BiPd$_{6}$La in P4/mmm; DFT-PBEsol; energy of formation: -0.50 eV/atom
RbCN in Pmmn; DFT-PBEsol; energy of formation: -0.23 eV/atom; vs experiment: RbCN (Fm-3m): formation enthalpy -117 kJ/mol, or -0.404 eV/atom (298.15 K)
Zn$_{3}$CdS$_{3}$Te in R3m; DFT-PBEsol; energy of formation: -0.62 eV/atom
Cu$_{2}$Pd$_{6}$Ca$_{3}$Ba in R3m; DFT (r2SCAN); energy of formation: -0.58 eV/atom